r2SCAN+rVV10 predicts that P1 Te3 Zr3 in P2_1/m has an elastic modulus c44 of 35.9 GPa, an elastic modulus c55 of 31.5 GPa, an elastic modulus c66 of 53.3 GPa, an elastic modulus c15 of -0.5 GPa, an elastic modulus c25 of -3.1 GPa and an elastic modulus c35 of -2.2 GPa.

r2SCAN+U predicts that O6 Sc1 Ta1 V2 in R3 has an electron occupation of the 3d subshell per scandium atom of 1.2, a centroid of the occupied Sc 3d PDOS (E_VBM = 0) of -5.36 eV, an electron occupation of the 5d subshell per tantalum atom of 2.4, a centroid of the occupied Ta 5d PDOS (E_VBM = 0) of -6.51 eV, an electron occupation of the 3d subshell per vanadium atom of 3.4 and a centroid of the occupied V 3d PDOS (E_VBM = 0) of -1.27 eV.